Simulation summary

We ran HSE06 at r2SCAN's lattice on an O vacancy adjacent to Si substituting for Ge in argutite (germanium oxide) (q = 0, C2v) and found that its bond length Si-O (the shortest at the defect) is 1.673 Å.
We ran rev-vdW-DF2 on the TS for inward diffusion of F at Al-terminated RuAl(100) (5.6 F nm⁻² adsorbed layer with 4 atoms per cell, most weakly bound atom, between its lowest-energy site at depth 0 to 2.15 Å and that at depth 2.15 to 4.3 Å, other atoms of the layer left on the surface) (remark: the saddle leads to a state with another adatom moved) and found that its height of F above the clean surface's top atoms is -2.22 Å, its distance from F to the nearest Al is 1.86 Å, its distance from F to the nearest Ru is 2.16 Å, its distance from F to the nearest other F of the layer is 4.81 Å and its Bader charge of F is -0.94 e.
When CF2 on SH/H-terminated Ge(100)-(2×1), one of each per dimer, with the SH groups all on one side of the dimer row (coverage 0.78 per nm², reacted: CHF2 (with H from the surface, on Ge)) is calculated with rev-vdW-DF2//r2SCAN+rVV10 (remark: not checked against measurements; other products may be lower), the reactive adsorption energy from the gas (negative if exothermic) is -2.60 eV.
When Ce-substituted Pca2₁ ZrO2, 6.25% of cation sites (ε_xx = ε_yy = +2% referred to the polar phase's (001) plane, this phase's own lowest-energy orientation, one SQS realization, Zr30Ce2O64) is calculated with DFT (r2SCAN) (remark: not checked against measurements), the shortest edge of the pseudocubic cell is 5.041 Å, the middle edge of the pseudocubic cell is 5.200 Å and the longest edge of the pseudocubic cell is 5.411 Å.
We ran r2SCAN+rVV10 on initially bare Cu2O(111), after replacing 7.3 O per nm² by 2 Cl each (surface area of 1.24 nm² per cell) (remark: a rebuilt layer, which a real surface needn't reach; from a provisional projection) and found that its mean Cl-Cu ICOHP (added Cl bonded to 3 Cu) is -1.74 eV and its mean Cl-Cu bond order ICOBI (added Cl bonded to 3 Cu) is 0.25.
We ran transition-state theory on HSE06-D3(BJ)//r2SCAN+rVV10 on the etch step (*O)3Si(SH) + H2O(g) → (*O)2Si(OH)(SH) + *OH (H2O breaking the Si-O back bond) on hydroxylated α-cristobalite SiO2(101) (4.9 OH/nm², single silanols) (simulation cell of 1.63 nm²) (remark: r2SCAN+rVV10 missed its lab check on barriers) and found that its log10 of the rate constant of crossing the barrier in s⁻¹ (from the adsorbed state, 25 °C) is -20.9, its log10 of the rate constant of crossing the barrier in s⁻¹ (from the adsorbed state, 250 °C) is -6.7 and its log10 of the rate constant of crossing the barrier in s⁻¹ (from the adsorbed state, 600 °C) is 0.8.
When monoclinic P21/c HfO2 co-doped with Sc (3.12%) and V (3.12%) on the cation sublattice (relaxed lattice parameters and positions (zero stress), one Hf30ScVO64 SQS, no configurational averaging) is calculated with r2SCAN+rVV10, the mean static permittivity (at fixed strain) is 18.9, the lowest principal static permittivity (at fixed strain) is 14.8, the middle principal static permittivity (at fixed strain) is 20.1 and the highest principal static permittivity (at fixed strain) is 21.9.
We ran LAK on r2SCAN geometries on an O atom (bonded to 2 Ga and 1 Zn; 2.20 Å from the defect) at an O vacancy (charge +2; the missing O was bonded to 2 Ga and 1 Zn; nearest metals Ga at 1.9 Å, Ga at 2.1 Å, Zn at 2.5 Å, Ga at 3.4 Å and Ga at 3.5 Å) in non-crystalline Ga-Zn oxide of metal composition Ga:Zn = 2:1 (remark: such values missed their lab check; a learned potential made the glass) and found that its quadrupole coupling C_Q of ¹⁷O is 5.26 MHz.
We ran PBEsol on HSE06 geometries on a Si dangling bond (backed by three O) with added OH (charge 0; 5.4 Å into the amorphous SiO2 from the interface; nearest its centre are O at 0.4 Å, H at 1.0 Å and Si at 1.3 Å) in a stack of nitrided SiO2 layer on (001)-oriented Si (remark: atoms' shifts narrowly missed their lab check; one small model of the interface) and found that its initial-state O 1s binding-energy shift caused by the defect (one atom 3.1 Å from the defect's centre) is -0.08 eV, its initial-state O 1s binding-energy shift caused by the defect (one atom 3.2 Å from the defect's centre) is -0.02 eV, its initial-state Si 2p binding-energy shift caused by the defect (one atom 3.2 Å from the defect's centre) is -0.01 eV, its initial-state O 1s binding-energy shift caused by the defect (mean over 2 atoms 3.3 Å from the defect's centre) is 0.11 eV, its initial-state Si 2p binding-energy shift caused by the defect (one atom 3.3 Å from the defect's centre) is 0.21 eV and its initial-state Si 2p binding-energy shift caused by the defect (one atom 3.4 Å from the defect's centre, the lower in value of 2 sorts there) is -0.09 eV.
We ran HSE06 on r2SCAN geometries on a hydroxyl's H at an O vacancy holding two H (charge +2) in amorphous In-Ga oxide (In:Ga = 2:1) (remark: such values missed their lab check, which had only other elements; a learned potential made the glass; some sites include a lasting rearrangement of the glass) and found that its size of the quadrupole coupling C_Q of ²H (mean over 8 sites) is 0.214 MHz, its size of the quadrupole coupling C_Q of ²H (lowest of 8 sites) is 0.142 MHz, its size of the quadrupole coupling C_Q of ²H (highest of 8 sites) is 0.304 MHz and its scatter (1σ) of the size of the quadrupole coupling C_Q of ²H (over 8 sites) is 0.063 MHz.
We ran hybrid DFT (HSE06) on O substituting for N adjacent to Mg substituting for B in h-boron nitride in P63/mmc (at the measured lattice, charge +1, spin 1/2, about Cs symmetry, nucleus: B with 3 N at 1.44 to 1.45 Å, 3.76 Å from the atom with the most spin, mean of 2 alike) (remark: in a test radical the isotropic part was over 25% off the all-electron value) and found that its isotropic ¹¹B hyperfine coupling a is 3.54 MHz and its axial ¹¹B hyperfine coupling b (A∥ = a + 2b) is 0.81 MHz.
We ran HSE06-D3(BJ) on r2SCAN+rVV10 geometries on a bilayer of GaSe-type GaInS2 (S-In-Ga-S from the bottom) on SnS2 in AbC AccA stacking (stacking listed bottom to top, anions in uppercase, layers strained to a common in-plane lattice constant) (remark: not checked against measurements) and found that its electrostatic potential step (vacuum above minus below) is 460.4 mV.
When La substituting for Ga in gallium(III) nitride (GaN) (q = +1, spin S = 1/2) is calculated with hybrid DFT (HSE06) (remark: rough, as its electronic state depends on the k-points), the distance from La to N (the 2 nearest N) is 2.25 Å, the stretching force constant between La and N (the 2 nearest N) is 9.0 eV/Å², the distance from La to N (the 3rd nearest N) is 2.28 Å, the stretching force constant between La and N (the 3rd nearest N) is 8.0 eV/Å², the distance from La to N (the 4th nearest N) is 2.30 Å and the stretching force constant between La and N (the 4th nearest N) is 5.8 eV/Å².
When the reaction N-H* + Hf(NMe2)4 → N-Hf(NMe2)3* + HNMe2 (first ligand exchange) on TaN(0001) (θ phase), NH-terminated with every next-layer N site filled by NH (A = 0.89 nm² per surface cell) is calculated with transition-state theory on rev-vdW-DF2//r2SCAN+rVV10 (remark: r2SCAN+rVV10 missed its lab check on barriers; a higher saddle may lie on the way; crowded by its periodic images; its electronic state is in doubt), the log10 of the rate constant of crossing the barrier in s⁻¹ (from the adsorbed state, 100 °C) is 4.1, the log10 of the rate constant of crossing the barrier in s⁻¹ (from the adsorbed state, 200 °C) is 6.0, the log10 of the rate constant of crossing the barrier in s⁻¹ (from the adsorbed state, 300 °C) is 7.2 and the log10 of the rate constant of crossing the barrier in s⁻¹ (from the adsorbed state, 400 °C) is 8.1.
When a Ga atom (bonded to 5 O; to 4 O without the defect; 3.81 Å from the defect) at interstitial H (charge +1; as a hydroxyl; nearest metals Ga at 2.5 Å, Ga at 2.6 Å, Ga at 2.8 Å, Ga at 2.9 Å and In at 3.1 Å) in non-crystalline In-Ga oxide of metal composition In:Ga = 1:2 is calculated with DFT (r2SCAN) (remark: not checked against measurements; a learned potential made the glass; includes a lasting rearrangement of the glass; without the cell's charged background, about 0.2 eV higher per unit of positive charge; with the core hole its sign may differ), the initial-state Ga 1s binding-energy shift (relative to its element's mean in the defect-free film) is -0.05 eV and the initial-state Ga 1s binding-energy shift (relative to the same atom without the defect) is 0.21 eV.
When Ti substituting for Mg adjacent to Na substituting for Mg in magnesia (MgO) (charge-state-specific ground-state geometry) is calculated with hybrid DFT (HSE06) (remark: the supercell may bias an open shell's anisotropy; not checked against measurements), the slope of the formation energy with tensile biaxial strain in the (001) plane (charge -1, Fermi level at the valence band top, minimum over orientations) is -142 meV/%, the slope of the formation energy with tensile biaxial strain in the (001) plane (charge -1, Fermi level at the valence band top, maximum over orientations) is -104 meV/%, the slope of the formation energy with tensile strain under uniaxial stress along [110] (charge -1, Fermi level at the valence band top, minimum over orientations) is -68 meV/% and the slope of the formation energy with tensile strain under uniaxial stress along [110] (charge -1, Fermi level at the valence band top, maximum over orientations) is -47 meV/%.